Relaxed structures from a DFT study of the aqueous cleavage of the Ge-Ge bond of Ge(OH)3-GeH3 (a cluster model of germanium) by NH2O⁻; 3 further explicit waters

They can include metastable forms and fragments. Learned potentials proposed many of the starting structures.

The reactants' complex (2 Ge, 14 H, 1 N and 7 O atoms, charge -1, singlet), relaxed in B3LYP-D4 in a continuum of water:
24
pbc="F F F"
O -0.063 -0.642 -0.516
Ge 0.064 0.268 0.982
O 1.817 0.639 1.319
O -0.352 -0.835 2.353
Ge -1.271 2.305 1.062
O -0.082 -3.212 -0.189
N -0.313 -3.373 1.21
O 2.637 2.209 -0.857
O -2.463 -0.311 -1.624
O 1.192 0.557 -2.47
H -0.06 -2.203 -0.331
H 2.179 1.218 0.609
H -0.356 -1.778 2.014
H -1.247 2.92 2.474
H -0.697 3.324 0.059
H -2.728 1.987 0.673
H -1.176 -3.919 1.299
H 0.439 -3.977 1.557
H 3.571 2.105 -1.092
H 2.142 1.651 -1.514
H -1.563 -0.436 -1.196
H -2.872 0.4 -1.109
H 0.515 1.024 -2.98
H 0.685 0.079 -1.732

The products' complex (2 Ge, 14 H, 1 N and 7 O atoms, charge -1, singlet), relaxed in B3LYP-D4 in a continuum of water:
24
pbc="F F F"
O 2.244 0.451 1.548
Ge 0.442 0.675 1.528
O -0.15 2.372 1.163
O 0.367 0.867 3.385
Ge 0.345 -3.091 -1.147
O 0.427 0.299 -0.388
N 1.659 0.535 -1.066
O -0.852 -0.593 1.679
O -2.552 2.353 -0.274
O -1.741 0.185 -1.893
H 2.497 0.456 0.593
H -0.287 2.846 1.999
H 1.125 1.382 3.697
H 1.329 -2.843 0.008
H -1.08 -2.714 -0.704
H 0.75 -2.242 -2.364
H 1.766 -0.241 -1.726
H 1.529 1.377 -1.636
H -1.025 -0.99 0.812
H -2.142 -0.679 -1.72
H -2.4 1.59 -0.873
H -1.723 2.395 0.254
H -0.905 0.189 -1.342
H 0.376 -4.582 -1.535

An intermediate (2 Ge, 14 H, 1 N and 7 O atoms, charge -1, singlet), relaxed in B3LYP-D4 in a continuum of water:
24
pbc="F F F"
O -1.086 1.725 1.673
Ge -0.564 0.03 1.236
O 1.148 -0.291 1.854
O -1.415 -0.684 2.786
Ge -1.641 -1.616 -0.217
O 0.31 0.85 -0.42
N 0.863 2.153 -0.186
O 1.804 -0.544 -2.105
O 2.519 -2.038 0.18
O -1.614 1.436 -2.25
H -0.506 2.309 1.131
H 1.086 -0.689 2.737
H -1.346 -0.07 3.533
H -0.915 -1.78 -1.563
H -1.668 -2.98 0.502
H -3.097 -1.188 -0.49
H 1.861 2.02 0.008
H 0.816 2.643 -1.085
H 1.189 -1.049 -2.659
H 1.213 -0.019 -1.489
H 2.34 -1.615 -0.688
H 2.049 -1.447 0.814
H -2.406 1.658 -1.738
H -0.941 1.185 -1.565

An intermediate (2 Ge, 14 H, 1 N and 7 O atoms, charge -1, singlet), relaxed in B3LYP-D4 in a continuum of water:
24
pbc="F F F"
O 1.818 -0.845 -2.548
Ge 0.659 -0.038 -1.485
O 1.422 1.409 -0.81
O -0.795 0.21 -2.441
Ge -0.513 2.281 1.732
O 0.16 -1.125 -0.111
N 1.198 -1.349 0.862
O 3.575 -1.723 -0.597
O -2.838 0.995 -0.862
O -2.46 -1.255 0.674
H 2.576 -1.178 -2.004
H 0.904 1.743 -0.011
H -1.551 0.559 -1.888
H -1.07 1.144 2.709
H -1.969 2.701 1.195
H -0.469 3.42 2.853
H 1.063 -0.628 1.581
H 0.934 -2.238 1.298
H 2.832 -1.583 0.052
H 4.237 -1.052 -0.369
H -2.832 0.187 -0.292
H -2.541 1.703 -0.26
H -2.837 -2.064 0.296
H -1.506 -1.277 0.425
